Calculated properties

We ran r²SCAN on Na3Li2SbO5 in Cm (remark: doubtful) and found that its m_h* (harmonic average over directions) is 4.134 mₑ.